Computed values

- orthorhombic nickel monosilicide (space group Pnma), V_Ni–N complex: r2SCAN+rVV10 on rescaled r2SCAN geometries (remark: not checked against measurements) log10 of the vacancies per host atom needed to trap half of the N (100 °C) -27.1, log10 of the vacancies per host atom needed to trap half of the N (400 °C) -15.2, log10 of the vacancies per host atom needed to trap half of the N (800 °C) -9.6
- gas-phase reaction [CoBr2]2 → 2 CoBr2: PBE0-D3(BJ) (remark: not checked against measurements; a ground state's spin is unsure) dissociation enthalpy at 298 K 125.9 kJ/mol, reaction entropy at 298 K and 1 bar 149 J/(mol K)
- N-adatom-covered TiSi(210) (Si-terminated, axes b < c < a), slab cell with a surface area of 0.97 nm²: r2SCAN+rVV10//rev-vdW-DF2 (remark: not checked against measurements; the surface itself rearranges; the thin slab's top layer has slid) mean formation energy per adsorbate (14.4 per nm², against N2(g)) -1.09 eV
- aqueous cleavage of the Si-Cl bond of Si(OSiH3)2(OH)-Cl (a cluster model of SiO2 with leftover Cl) by HF, 3 additional explicit H₂O, etchant at 1 mol L⁻¹, associative reaction path: ωB97M-V/SMD//B3LYP-D4 (remark: this method missed its lab check) Gibbs energy of the reactant complex relative to the separated reactants (25 °C) 23.0 kJ/mol, Gibbs energy of the first transition state relative to the separated reactants (Si-F forms and 2 H transfers, 25 °C) 45.1 kJ/mol, Gibbs energy of the intermediate relative to the separated reactants (adduct, 25 °C) 24.7 kJ/mol, Gibbs energy of the product complex relative to the separated reactants (25 °C) -22.4 kJ/mol
- amorphous InGaZnO4 with 6.9 OH per nm², surface Zn atom (bonded to 3 O, and to O of the adsorbate; 1.0 Å below the adsorbate-free surface's top heavy atom) beside the adsorbed product of the step O-Mg(C5H5)* + H2O → O-Mg(OH)* + CpH (earlier: MgCp2 binds at O-H and loses Cp as CpH), coverage 0.86 per nm²: PBEsol ΔSCF on r2SCAN+rVV10 geometries (remark: its lab check passed, but had no case like this; one small patch, and a learned potential made the glass; the surface is metastable, as it has a lower form; its calibration, in a metal, may not carry over; the product may have lower forms) core-level Zn 2p3/2 binding energy (from the vacuum level of the adsorbate-free surface, calibrated to one measured line) 1025.68 eV
- 4H-SiC (space group P63mc), interstitial H next to interstitial H, 4H polytype, charge 0, atom: C with 4 Si at 1.87 to 1.92 Å, 2.0 Å from the defect: r2SCAN Bader charge of C (ground state) -2.69 e, change in the Bader charge of C (from the perfect crystal) 0.04 e
- gallium(III) phosphide, Mg on the Ga site, q = -1: HSE06 on-site force constant of Mg (in any direction) 8.4 eV/Å²
- heavily doped SiGe (F-43m) with 0.926% substitution of Ge by B ([B] = 2.2×10²⁰ cm⁻³), ordered alloy, neutral dopants in a periodic supercell, undoped r2SCAN lattice parameters, without SOC: LAK on r2SCAN geometries (remark: not checked against measurements) Fermi level below the valence band edge (undoped host with as many holes in rigid bands) 0.134 eV, density of states at the Fermi level (undoped host with as many holes in rigid bands) 2.5e+21 per eV per cm³
- clean C54-TiSi2(001) surface, HfCl4 adsorbed on a full inhibitor layer of trimethoxy(propyl)silane (bound by Si(nPr)(OMe)3 → SiC5H13O2* + CH3O*; 1.3 per nm²), in-plane cell area 1.57 nm²: r2SCAN+rVV10 (remark: the slab has a lower form) shortest distance from the molecule's Hf to an inhibitor's C 2.83 Å, shortest distance from the molecule's Cl to the surface's Ti 2.58 Å, shortest distance from the molecule's Hf to an inhibitor's O 2.11 Å, height of the precursor's Hf above the undisturbed layer's top heavy atom 0.7 Å
- an O vacancy near the interface of amorphous SiO2 on amorphous InGaZnO4, 0.1 Å into the amorphous SiO2 from interface 2, at a site bonded to 2 In + 1 Si: HSE06 (remark: one site in one model; a metastable level; this method missed its lab check; includes rebonding) vertical level above valence band of amorphous InGaZnO4 (charge +1 to 0) 3.45 eV, relaxation energy after the vertical transition (charge +1 to 0) 2.12 eV, vertical level above valence band of amorphous InGaZnO4 (charge 0 to +1) 0.09 eV, relaxation energy after the vertical transition (charge 0 to +1) 1.23 eV, mass-weighted displacement ΔQ between the charge states (+1/0) 19.0 amu^½ Å
- gaseous Ru(Me-amd)2(CO), name: carbonylbis(N,N'-dimethylacetamidinato)ruthenium: ωB97X-D3(BJ) zero-point energy 7.412 eV
- Ru(0001), with a quarter layer of O in hcp hollows (2×2), Cl atom (bonded to Si, and to Ru of the surface; Cl-Si 2.20 Å, Cl-surface Ru 2.56 Å) of intact adsorbed Si2Cl6, coverage 0.99 per nm²: RPBE ΔSCF on r2SCAN+rVV10 geometries (remark: not checked against measurements; at best metastable, as a reacted form is lower) core-level Cl 2p3/2 binding-energy shift (relative to Cl bonded to Si in gaseous Si2Cl6, after adding the adsorbate-free surface's work function) -2.28 eV
- gaseous TaCl3(OH), name: trichloro(hydroxo)tantalum: ωB97X-D3(BJ) Ta-Cl distance (center to ligand) 2.293 Å, Ta-O distance 1.872 Å, smallest Cl-Ta-Cl angle 100 degrees, largest Cl-Ta-Cl angle 125 degrees, smallest Cl-Ta-O angle 102 degrees, largest Cl-Ta-O angle 130 degrees
- reaction SiI* + H* → HI* + Si* on Ru/Si-terminated CsCl-type RuSi(110): RPBE//rev-vdW-DF2 (remark: not checked against measurements) reaction energy (each species adsorbed separately) 1.43 eV
- isolated neutral Fe–Re atom pair, lowest-energy state found, with respect to the isolated atoms: scalar-relativistic MP2 (remark: not checked against measurements; lacks spin-orbit coupling, which matters here) interaction energy (1 Å apart) 129.3 eV, interaction energy (1.1 Å apart) 74.32 eV, interaction energy (1.2 Å apart) 40.99 eV, interaction energy (2 Å apart) 1.504 eV
- orthorhombic hafnium dioxide (space group Pca21), Zr interstitial migration, path: the lowest for long-range travel along one line, charge +4: r2SCAN (remark: depends on the cell's size; a rival form or path lies close; not checked against measurements) migration barrier at a hydrostatic volume change of -1.5% 2.764 eV, migration barrier at a hydrostatic volume change of +1.5% 2.908 eV, migration barrier at -2% biaxial strain in the (001) plane 2.722 eV, migration barrier at -1% strain under uniaxial stress along [100] 2.816 eV, migration barrier at +1% strain under uniaxial stress along [100] 2.858 eV
- tetragonal tantalum trialuminide (space group I4/mmm), D022 structure, in shear on (010) along [100], other stresses relaxed: r2SCAN (remark: not checked against measurements) engineering shear strain at the peak stress 24.5 %
- amorphous gallium zinc oxide with an atomic Ga:Zn ratio of 1:1, Ga atom (neighbours O at 1.84, 1.86 and 1.91 Å; H at 1.61 Å; nearest metal Ga at 2.86 Å; 1.55 Å from the defect) at an O vacancy holding one H (charge 0; as H on metal; the missing O was bonded to 2 Ga and 1 Zn; nearest metals Ga at 1.6 Å, Ga at 2.0 Å, Zn at 2.2 Å, Ga at 3.3 Å and Ga at 3.5 Å): r2SCAN (remark: not checked against measurements; a learned potential made the glass; it may ionize in a larger cell; this method's Ga and In couplings were 30 to 70% too small in two measured radicals; the isotropic part lacks core polarization; this form is never the stable one in HSE06) isotropic ⁶⁹Ga hyperfine coupling -106 MHz, principal ⁶⁹Ga hyperfine value (smallest in size) -92.0 MHz, principal ⁶⁹Ga hyperfine value (middle in size) -110 MHz, principal ⁶⁹Ga hyperfine value (largest in size) -115 MHz
- H interstitial defect in the vicinity of the orthorhombic Hf0.5Zr0.5O2(100)/a-SiO2 interface, 1.4 Å into the amorphous SiO2 from interface 2, bonded to 1 O at charge +1, bonded to 1 Hf + 1 Zr at charge -1, Fermi level at the VBM of orthorhombic Hf0.5Zr0.5O2, against H2 molecules: HSE06 (remark: one site in one model; its depth differs with its charge; not checked against measurements) formation energy (charge -1) 5.35 eV
- (01-12) facet of InF3, reaction In* + F* + SiBr4(g) → InBr* + SiFBr3(g) at a top In atom (originally bonded to 6 F), 1.17 nm² slab cell: RPBE//r2SCAN+rVV10 (remark: not checked against measurements) reaction energy of the ligand's uptake -0.83 eV
- NH3* decomposition to NH2* + H* over Ir(111) in the presence of coadsorbed ethylcyclopentadienyl (EtCp) at 1.2 nm⁻², slab cell with a surface area of 1.61 nm²: RPBE//rev-vdW-DF2 (remark: not checked against measurements) reaction energy (each species adsorbed separately) 0.52 eV
- rutile TiO2 with 1 Ti replaced by Sn in a supercell of 8 formula units, film of Cm symmetry, (110) orientation, epitaxially clamped to SnO2, axes of the rutile aristotype, a ≤ b convention: PBEsol (remark: not checked against measurements; undoped rutile TiO2 comes out much too soft; includes local shifts around the defects) mean polar displacement of Ti along a 0.054 Å, mean polar displacement of Ti along b 0.054 Å, mean polar displacement of Ti along c 0.146 Å
- aqueous cleavage of the Si-Si bond of Si(SiH3)(PH2)(OH)-SiH3 (a cluster model of silicon with phosphorus) by HF, 3 additional explicit H₂O, etchant at 1 mol L⁻¹, associative reaction path: ωB97M-V/SMD//B3LYP-D4 (remark: this method missed its lab check) electronic energy of the reactant complex relative to the separated reactants -28.2 kJ/mol, electronic energy of the first transition state relative to the separated reactants (Si-F forms and 2 H transfers) 4.9 kJ/mol, electronic energy of the intermediate relative to the separated reactants (adduct) -11.8 kJ/mol, electronic energy of the second transition state relative to the separated reactants (Si-Si breaks and 2 H transfers) 36.0 kJ/mol, electronic energy of the product complex relative to the separated reactants -138.8 kJ/mol
- tetragonal dimolybdenum nitride (space group I41/amd), free-standing (101) slab, 0.75 nm thick,, 12-layer slab, Mo-terminated on both sides, surface layer 0.94 Å above the next Mo/N layer before relaxation: PBEsol on rescaled r2SCAN geometries density of states at the Fermi level 0.700 states/(eV atom)
- Zn in place of one Cu atom 1.2 Å below the Cu(110) surface: RPBE on rescaled rev-vdW-DF2 geometries (remark: the same calculation in rev-vdW-DF2 missed its lab check on pure metals) substitution energy (Zn taken from solid Zn, Cu returned to solid Cu) -0.28 eV, segregation energy (from the like site 3.7 Å deep, negative if this site is favored) -0.07 eV
- monoclinic arsenic(III) selenide, Ta interstitial defect: HSE06 (remark: a lower state may be missing; spin-orbit coupling matters here, and is left out; less sure for a partly filled d or f shell; this method missed its lab check) transition level above valence band (+1/-1) 1.23 eV, transition level below conduction band (+1/-1) 0.83 eV
- AlO adsorbed on Al-terminated RuAl(100): rev-vdW-DF2 (remark: this method missed its lab check) formation energy (against Al(s), H2O(g) and H2(g)) -1.19 eV
- AuAl2 (space group Fm-3m), Al vacancy: RPBE + transition-state theory with r2SCAN vibrations (remark: the same calculation in r2SCAN missed its lab check on diffusion in compounds) log10 of the defect's own diffusion coefficient in cm²/s at 300 °C -9.1
- gaseous (ethyldimethylamine)trihydridoaluminium (AlH3(NEtMe2)), C atom (bonded to 3 H and N; one of 2 alike), isolated, in vacuum: PBEsol ΔSCF on r2SCAN+rVV10 geometries (remark: its lab check passed, but lacked some of these elements) core-level C 1s binding energy (from the vacuum level, calibrated to one measured line) 291.95 eV, core-level C 1s binding-energy shift (relative to C bonded to 4 H in gaseous CH4) 1.11 eV
- aqueous reaction in which the HO2⁻ anion oxidizes the germanium–silicon bond of the SiGe model cluster GeHF2-SiH3, stepwise oxidation mechanism, 3 additional explicit waters, etchant concentration 1 mol/L: ωB97M-V/SMD//B3LYP-D4 (remark: this method missed its lab check; no saddle was found, so a constrained structure stands in for it) electronic energy of the first transition state relative to the separated reactants (Ge-O forms) -28.4 kJ/mol
- single ruthenium adatom at the B-type step edge, with its triangular microfacet, on platinum (111): transition-state theory on r2SCAN+rVV10 with PBEsol's prefactor (remark: this method missed its lab check on barriers; the slab's magnetism may be an artefact) rate per path of hopping along the step's foot (25 °C) 5.5 s⁻¹, rate per path of hopping along the step's foot (100 °C) 1200 s⁻¹, rate per path of hopping along the step's foot (250 °C) 530000 s⁻¹, rate per path of hopping along the step's foot (400 °C) 1.6e+07 s⁻¹
- the reaction Hf(N(CH3)2)2(NH2)* → Hf(N(CH3)2)2* + NH2* on Hf/N-terminated HfN(100): rev-vdW-DF2 (remark: this method missed its lab check; the program warned about an electronic state) activation barrier from the adsorbed reactant 0.82 eV